At the r2SCAN+rVV10 level, the etch step (*NH)3SiF + HF(g) + HF(g) → (*NH)2SiF2 + *NH2 + HF(g) (HF breaking the Si-N back bond, with a second HF as the proton's relay; NH in place of three of the site's O neighbours) on OH-terminated α-cristobalite SiO₂(101) (4.9 single silanols/nm²) (in-plane supercell area: 1.63 nm2) (remark: the saddle covers only a later part of the step) shows a zero-point energy correction to the activation barrier, relative to the adsorbed state of 0.02 eV and a zero-point contribution to the energy of the transition state above the separated reactants of 0.19 eV.